Cd3In (Pm-3m), at the lattice parameters of NbCd3
functional: LDA (VWN)
DOS within ~0.2 eV of E_F: 0.286 states/eV per atom
mean carrier speed at the Fermi energy: 15.41 10⁵ m/s

niobium(IV) selenide, free-standing 2D crystal, uniaxial Δa/a_0 = +2%, with a the shortest lattice vector
functional: r2SCAN meta-GGA
DOS within ~0.2 eV of E_F: 0.672 states/eV per atom
strain-induced change in total energy: 2.911 meV per atom
2D uniaxial stress σ (positive in tension): 1.473 N/m

VZrN2 (P-6m2)
functional: PW91
DOS within ~0.2 eV of E_F: 0.657 states/eV per atom
mean carrier speed at the Fermi energy: 3.494 10⁵ m/s

CoMnTe2S2 (Pm)
functional: GGA-PBE
DOS within ~0.2 eV of E_F: 0.697 states/eV per atom
degree of spin polarisation around E_F: 22.31 %
maximum site-projected spin moment: 2.223 Bohr magnetons